a collision-limit estimate on PBE0-D3(BJ) predicts that the gas-phase reaction Si(OMe)3(OiPr) → Si(OMe)3 + OiPr (remark: not checked against measurements) has a log10 k∞ (s⁻¹), upper bound, 200 °C of -34.8, a log10 k∞ (s⁻¹), upper bound, 300 °C of -25.2 and a log10 k∞ (s⁻¹), upper bound, 400 °C of -18.5. a collision-limit estimate on PBE0-D3(BJ) gives the gas-phase reaction Cu(acac)(vtms) → Cu(acac) + SiMe3(vinyl) (acac: acetylacetonato, vtms: vinyltrimethylsilane) (remark: not checked against measurements) a log10 k∞ (s⁻¹), upper bound, 200 °C of 0.2, a log10 k∞ (s⁻¹), upper bound, 300 °C of 3.6 and a log10 k∞ (s⁻¹), upper bound, 400 °C of 6.0.